Computed values

Within r2SCAN+rVV10, the rubidium mercury cadmium bromide Rb2HgCdBr6 (space group C2/m) is found to have a density-of-states mass of conduction electrons of 0.37 m_0, a CB effective density of states at room temperature of 5.6e+18 cm⁻³, an energy separation to the next conduction band of 3.71 eV, a hole mass of 0.95 m_0, a hole DOS mass m_dh of 1.7 m_0 and an effective valence band density of states (300 K) of 5.4e+19 cm⁻³.
Within r2SCAN+rVV10, C14H14ClN3O (space group P-1) is found to have a density-of-states mass of conduction electrons of 8.7 m_0, a CB effective density of states at room temperature of 6.5e+20 cm⁻³, an energy separation to the next conduction band of 0.16 eV, a hole mass of 3.4 m_0, a hole DOS mass m_dh of 3.9 m_0 and an effective valence band density of states (300 K) of 1.9e+20 cm⁻³.
Within r2SCAN shifted to the HSE06 gap + SOC, AgBiSF2 (space group Cmcm) is found to have a RI (long-wavelength limit) of 2.27, an electronic part of the relative permittivity (ε_el) of 5.15, a refractive index at 589 nm of 2.40, an optical anisotropy Δn in the long-wavelength limit of 0.205, a Δn at 589 nm of 0.284 and an Abbe number V_d of 12.
Within r2SCAN meta-GGA, Ba2V4Te3O18 (space group C2/c) is found to have a second-order elastic constant C11 of 72.7 GPa, a second-order elastic constant C12 of 16.3 GPa, a second-order elastic constant C13 of 37.3 GPa, a second-order elastic constant C22 of 45.7 GPa, a second-order elastic constant C23 of 13.7 GPa and a second-order elastic constant C33 of 97.3 GPa.
the sodium actinium technetium nitride Na2AcTcN4 (space group Pmn21) was studied in r2SCAN meta-GGA, where its effective mass of holes in the c direction equals 3.0 m_0, its a-axis hole effective mass equals 3.4 m_0 and its m_h* (∥ b) equals 5.4 m_0.
La3Rh3Te4 (space group I-43d) was studied in r2SCAN meta-GGA, where its electric field gradient (EFG) V_zz at tellurium nuclei equals -21.4 ×10²¹ V/m² and its η_Q(Te) equals 0.00.
intermetallic Sr2NiCu (space group R3m) was studied in r2SCAN+rVV10, where its shear modulus G equals 11.7 GPa, its E-modulus equals 30.8 GPa, its Poisson ratio equals 0.31, its ρ equals 4.20 g/cc, its bulk modulus −V(∂P/∂V) equals 26.2 GPa and its A_U equals 2.9.
Within r2SCAN meta-GGA, Hf2ON2 (space group C2/m) is found to have a m_h at 27° to the (001) plane normal of 0.79 m_0, a m_h* (∥ b) of 1.0 m_0 and a hole effective mass along [10−1] of 2.0 m_0.
Cs5CuBi2 (space group R-3m) was studied in r2SCAN+rVV10, where its density-of-states mass of conduction electrons equals 0.20 m_0, its CB effective density of states at room temperature equals 2.2e+18 cm⁻³, its energy separation to the next conduction band equals 0.69 eV, its hole mass equals 1.1 m_0, its hole DOS mass m_dh equals 2.2 m_0 and its effective valence band density of states (300 K) equals 8.5e+19 cm⁻³.
the titanium aluminum carbide Ti6AlC4 (space group Cmcm) was studied in r2SCAN meta-GGA, where its partial DOS of Ti 3d states at E_F per eV and Ti atom equals 0.64, its partial DOS of Al 3p states at E_F per eV and Al atom equals 0.17 and its partial DOS of C 2p states at E_F per eV and C atom equals 0.077.
the lithium plutonium beryllium hydride LiPuBe2H8 (space group P-3) was studied in r2SCAN meta-GGA, where its magnetic moment per atom equals 0.42 μB per atom.
Within r2SCAN meta-GGA, HfCrC (space group P-62m) is found to have a Hf 5d electron count per atom (filled states) of 3.0, a band center ε_5d − E_F of occupied Hf states of -3.27 eV, a Cr 3d electron count per atom (filled states) of 5.1, a band center ε_3d − E_F of occupied Cr states of -2.31 eV, a C 2p electron count per atom (filled states) of 3.4 and a band center ε_2p − E_F of occupied C states of -4.20 eV.